Computed values

When a Ga atom (bonded to 4 O; 3.71 Å from the defect) at an O vacancy holding one H (charge +1; as H on metal; the missing O was bonded to 2 In, 1 Ga and 1 Zn; nearest metals Zn at 1.9 Å, In at 2.2 Å, Ga at 2.4 Å, In at 2.6 Å and Zn at 3.1 Å) in In-Ga-Zn oxide (amorphous, 2:1:2 metal atomic ratio) is calculated with LAK on r²SCAN geometries (remark: such values missed their lab check; a learned potential made the glass), the ⁷¹Ga C_Q is 10.2 MHz.

When Si-terminated IrSi(011) slab (axes b < a < c) carrying adsorbed SiCl3CH3 is calculated with rev-vdW-DF2 (remark: this method missed its lab check on binding energies), the harmonic free energy of adsorption at 10 Pa and 200 °C is 0.72 eV, the harmonic free energy of adsorption at 10 Pa and 300 °C is 0.96 eV and the harmonic free energy of adsorption at 10 Pa and 400 °C is 1.19 eV.

We ran RPBE on rescaled r²SCAN geometries on the Cl interstitial (Cl_i) in ruthenium monosilicide [Pm-3m] (most stable site, Cl next to 2 Si and 4 Ru, Cl taken from HCl with release of H2) (remark: not checked against measurements; the small cell strains the interstitial, raising its energy) and found that its solution energy without ZPE correction is 9.49 eV and its solution energy E_sol with r²SCAN ZPE is 9.50 eV.

When the band of the bend of OH bonded to Si (mixed with the motion of the slab's own bonds; Si-O stretch of OH bonded to Si; the higher in wavenumber of 2 such; 5 modes per cell) at the reacting site before the step O-H* + Si(nPr)(OMe)3 → O-Si(nPr)(OMe)2* + MeOH on α-cristobalite SiO2(101) with 4.9 single silanols per nm² (1.6 nm² cell) is calculated with PBEsol (remark: such values missed their lab check in r2SCAN+rVV10), the mean harmonic wavenumber weighted by IR intensity is 972 cm-1.